Calculated properties

| formula | space group | case | method | result |
|---|---|---|---|---|
| Al6AgCa | P4/mmm, tetragonal | neutral vacant Al site (VAl) (4-fold site), periodic cell with 32 atoms | PBEsol | density of states within about 0.4 eV of the Fermi energy 0.291 states/eV per atom |
| Ca2Mg3Zn | R-3m | neutral Zn-on-Mg antisite, 24-atom cell | BEEF-vdW | density of states within about 0.4 eV of the Fermi energy 0.656 states/eV per atom |
| Pt3Ir | Pm-3m, cubic | neutral Ir-on-Pt antisite (IrPt), periodic cell with 32 atoms | r2SCAN | density of states within about 0.4 eV of the Fermi energy 1.337 states/eV per atom |
| CoFe6Si | P4/mmm, tetragonal | neutral Fe-on-Co antisite (FeCo), periodic cell with 32 atoms | PBEsol | density of states within about 0.4 eV of the Fermi energy 0.901 states/eV per atom; spin polarization near EF -2.89 %; total spin moment ms of the cell 55.88 μB; max. atomic spin moment ms 2.435 μB |
| Ca2PdAl3 | R-3m | - | LDA | density of states within about 0.4 eV of the Fermi energy 0.493 states/eV per atom |
| ZrIBr2 | Cmcm, orthorhombic | S atom occupying a Br lattice site (SBr), substituted fraction x = 1/16 | r²SCAN-L | density of states within about 0.4 eV of the Fermi energy 0.234 states/eV per atom |
| TiRhZn | P-3m1 | Hf substituting for Ti, 1 in 12 | BEEF-vdW | density of states within about 0.4 eV of the Fermi energy 0.607 states/eV per atom |
| Ir4Cd3Si | Fmmm | - | r²SCAN-L | density of states within about 0.4 eV of the Fermi energy 0.431 states/eV per atom |